Computed values

crystal, symmetry, theory, Vzz(Rb) [×10²¹ V/m²], (Vxx − Vyy)/Vzz at the Rb site, magnitude of the Rb quadrupole coupling constant [MHz], highest-frequency Rb NQR line [MHz], Vzz(Ca) [×10²¹ V/m²], (Vxx − Vyy)/Vzz at the Ca site
RbCaSbS₄, No. 11, r2SCAN+rVV10, 2.15, 0.42, 6.93, 3.56, 1.83, 0.86